{"compound": "Co2Ta3Nb3S12", "space_group": "P321, No. 150", "method": "LAK", "remark": "doubtful: it includes the strain energy of another functional's geometry", "energy of mixing from CoTa3S6 and CoNb3S6 in the P6322 structure [meV/atom]": -0.845}